First-principles data

DFT-r2SCAN gives cubic Eu3RbF10 (Fm-3m) a rms displacement along one axis at 0 K (Rb) of 0.053 Å, a rms displacement along one axis at 0 K (Eu) of 0.032 Å and a rms displacement along one axis at 0 K (F) of 0.066 Å.
r2SCAN+rVV10 predicts that orthorhombic CrInSe3 (Pnma) has a rms displacement along one axis at 0 K (In) of 0.043 Å, a rms displacement along one axis at 0 K (Cr) of 0.044 Å and a rms displacement along one axis at 0 K (Se) of 0.044 Å.
r2SCAN+rVV10 gives cubic Bi4Au3Gd3 (I-43d) a rms displacement along one axis at 0 K (Gd) of 0.037 Å, a rms displacement along one axis at 0 K (Au) of 0.036 Å and a rms displacement along one axis at 0 K (Bi) of 0.033 Å.
DFT-r2SCAN predicts that skutterudite RhP3 has a rms displacement along one axis at 0 K (Rh) of 0.029 Å and a rms displacement along one axis at 0 K (P) of 0.042 Å.
DFT-r2SCAN predicts that tetragonal InIr2Nb2Sb (I-42d) has a rms displacement along one axis at 0 K (Nb) of 0.032 Å, a rms displacement along one axis at 0 K (Ir) of 0.027 Å, a rms displacement along one axis at 0 K (In) of 0.033 Å and a rms displacement along one axis at 0 K (Sb) of 0.031 Å.
DFT-r2SCAN gives Nd4N2Se3 (C2/c) a rms displacement along one axis at 0 K (Nd) of 0.035 Å, a rms displacement along one axis at 0 K (N) of 0.056 Å and a rms displacement along one axis at 0 K (Se) of 0.044 Å.
DFT-r2SCAN predicts that tetragonal MnSrPF (P4/nmm) has a rms displacement along one axis at 0 K (Sr) of 0.041 Å, a rms displacement along one axis at 0 K (Mn) of 0.044 Å, a rms displacement along one axis at 0 K (P) of 0.050 Å and a rms displacement along one axis at 0 K (F) of 0.061 Å.
DFT-r2SCAN gives monoclinic Nb2La5O12 (C2/m) a rms displacement along one axis at 0 K (La) of 0.032 Å, a rms displacement along one axis at 0 K (Nb) of 0.033 Å and a rms displacement along one axis at 0 K (O) of 0.058 Å.